{"formula": "amorphous Ga-Zn oxide (Ga:Zn = 2:1)", "case": "O atom (bonded to 1 Ga and 2 Zn; to 1 Ga and 3 Zn without the defect; 2.48 Å from the defect) at an O vacancy holding one H (charge -1; as H on metal; the missing O was bonded to 2 Ga and 1 Zn; nearest metals Ga at 1.7 Å, Zn at 2.0 Å, Ga at 2.5 Å, Zn at 3.0 Å and Ga at 3.1 Å)", "xc": "LAK on r2SCAN geometries", "remark": "such values missed their lab check; a learned potential made the glass; metals trap two of the electrons", "¹⁷O C_Q [MHz]": 5.26}